## non-crystalline InGaZnO4 formed by cooling at 3 kelvin per picosecond, O atom (neighbours Ga at 1.87 Å (which has 4 O), Ga at 1.91 Å (5 O), Zn at 2.15 Å (4 O), Zn at 2.24 Å (3 O); 3.17 Å from the defect) at an O vacancy (charge 0; the missing O was bonded to 1 Ga and 3 Zn; nearest metals Ga at 1.6 Å, Zn at 1.8 Å, Zn at 1.8 Å, Zn at 3.1 Å and Ga at 3.4 Å)
LAK with a full core hole on r2SCAN geometries results
remark: such values missed their lab check; a learned potential made the glass
shift of the onset of the O K-edge absorption (relative to the same atom without the defect): -0.01 eV
shift of the centroid of the O K-edge absorption (relative to the same atom without the defect): 0.00 eV

## rutile-structured TiO2 with 2 aluminum substituted for titanium and 1 missing oxygen atom per 8 formula units, most stable configuration found, (110)-oriented film coherently strained on SnO2, P1 symmetry, axes of the ideal rutile cell with a ≤ b, monodomain, 0 K, fixed strain
LDA results
remark: the same calculation in r2SCAN+rVV10 missed its lab check; the cell is polar, so this may be a frozen ferroelectric's response; undoped rutile TiO2 comes out much too soft
mean static permittivity: 42.3
static permittivity normal to the film: 45.3
static permittivity along a: 38.6
static permittivity along b: 41.2
static permittivity along c: 47.0